Calculated properties

crystal; system; method; remark; ¹⁷O C_Q [MHz]
a-InGaZnO4 (cooling rate 270 K/ps); "O atom (bonded to 2 In and 1 Ga; 2.37 Å from the defect) at interstitial H (charge -1; as H on metal; nearest metals Ga at 1.6 Å, Ga at 2.3 Å, In at 2.5 Å, Ga at 3.0 Å and Ga at 3.2 Å)"; LAK on r2SCAN geometries; "such values missed their lab check; a learned potential made the glass; usually not the lowest form at this charge"; 4.45